Computed values

compound & space group & case & functional & remark & result \\
\hline
MnP-type IrSi & Pnma & +6.75% shear strain between [100] and [010] & r²SCAN & without LO-TO splitting & highest phonon wavenumber at q = 0 (without LO–TO splitting) 440 1/cm \\
hexagonal close-packed Lu & - & at 6 gigapascals & PBE & doubtful & average band velocity magnitude at E$_F$ 3.152 10⁵ m/s \\